At the GGA-PBEsol level, Zn5S3Se2 [R3m] (-2.25% uniaxial strain along [0001], other dimensions held) shows a hole conductivity effective mass (directional harmonic mean) of 0.360 m₀, a strain energy of 4.838 meV per atom and a uniaxial tensile stress (negative in compression) of -3.164 GPa. According to r²SCAN+D3(BJ), Bi4STe5 [Cm] (+1.5% shear strain between [010] and [001]) has a hole conductivity effective mass (directional harmonic mean) of 0.186 m₀, a strain energy of 0.596 meV per atom and a σ_shear of 0.381 GPa. According to SevenNet-l3i5 (machine-learned potential), Cr2Zr2CN3 [Imm2, #44] has a Hill shear modulus of 62.63 GPa, a Young's modulus (Voigt–Reuss–Hill average) of 170.7 GPa, a Poisson's ratio from the Hill-averaged bulk and shear moduli of 0.363, a polycrystalline longitudinal elastic wave velocity v_l of 6.663 km s⁻¹, a polycrystalline shear wave velocity of 3.092 km s⁻¹ and a Θ_D (elastic) of 469.2 K. At the rev-vdW-DF2 level, ordered HfS1.5Te0.5 [C2/m, #12] (-1% uniaxial strain along [010]) shows a calculated E_g of 0.00 eV.